Simulation summary

Q: What does r2SCAN give for CaNa4P2 in R-3m, rhombohedral?
A: The density is 2.05 g/cm³, the energy above competing phases is 68 meV/atom and the cohesive energy is 2.51 eV/atom.

Task: estimate the r²SCAN+U result for Rb3NiO2(O2)2 in C2.
Answer: density 2.95 g/cm³ and energy above competing phases 59 meV/atom

Task: estimate the r2SCAN result for BeMg2N2 in Ibam, orthorhombic.
Answer: density 3.11 g/cm³ and cohesive energy 4.26 eV/atom

Q: What does r2SCAN give for BeRu in Pm-3m, cubic?
A: The density is 8.60 g/cm³, the cohesive energy is 5.20 eV/atom and the states at Fermi level is 0.89 per eV per atom.

Q: What does PBE give for Cs2RbLaF6 in P21/c?
A: The density is 4.00 g/cm³ and the cohesive energy is 4.63 eV/atom.

Task: estimate the r2SCAN result for InFeCdS4 in P3m1, trigonal.
Answer: density 4.49 g/cm³, energy above competing phases 82 meV/atom and cohesive energy 3.48 eV/atom

Q: What does r2SCAN give for Mn5Rb3O12 in P-1, triclinic?
A: The density is 4.32 g/cm³, the cohesive energy is 4.57 eV/atom and the states at Fermi level is 0.07 per eV per atom.

Q: What does r2SCAN give for HfAl2ZnN4 in P63mc, hexagonal?
A: The density is 6.53 g/cm³ and the cohesive energy is 5.66 eV/atom.

Q: What does r²SCAN+D4 give for S2Cl2 in Fdd2, orthorhombic?
A: The density is 2.05 g/cm³ and the energy above competing phases is -57 meV/atom.

Q: What does r2SCAN give for MnNiSe2 in Pmma, orthorhombic?
A: The density is 6.28 g/cm³, the energy above competing phases is 39 meV/atom and the cohesive energy is 3.84 eV/atom.

Task: estimate the PBE result for NiPtB2O6 in R-3, rhombohedral.
Answer: density 6.63 g/cm³, energy above competing phases 38 meV/atom and cohesive energy 5.61 eV/atom

Task: estimate the r2SCAN result for Pb2CdSr6 in P-62m, hexagonal.
Answer: density 4.86 g/cm³, energy above competing phases 76 meV/atom and cohesive energy 2.42 eV/atom